Simulation summary

Formula; Space group; Case; Theory; Remark; Conduction band minimum below the vacuum level [eV]
C16H26Cu2N4O12; P-1; (010) surface, terminated by H over O (out of HO), 2 H, HO (out of H2O), 4 H (out of 6 H), C, HO (out of H2O) and H, from the bulk band edges; HSE06; -; 3.1
TeO2 (tellurium(IV) oxide); P-1; (10-1) surface, terminated by O over Te, from the bulk band edges; r²SCAN+rVV10; -; 3.0
LuWO4; P2/c; (010) surface, terminated by 2 O over Lu, from the bulk band edges; HSE06; -; 3.9
ZrCuSiAs-type LaMnAsO; -; (100) surface, terminated by LaMnAsO over LaMnAsO, from the bulk band edges; r²SCAN; -; 2.6
In6S7; P21/m; (10-2) surface, ending in In over 2 S, from the bulk band edges; HSE06; -; 4.4
PbTe2; Pa-3; (100) surface, terminated by Te over Pb, from the bulk band edges; r²SCAN+rVV10; -; 3.9
PrCrTeO6; P-31c; (10-10) surface, terminated by Cr (out of CrTe) over a half-occupied layer of O, a half-occupied layer of O, Te (out of CrTe) and Pr2O4, from the bulk band edges; r²SCAN+U; 4f levels left out; 2.7
Sr3Ga2As4; C2/c; (10-1) surface, terminated by Ga over As, from the bulk band edges; r²SCAN+rVV10; -; 2.6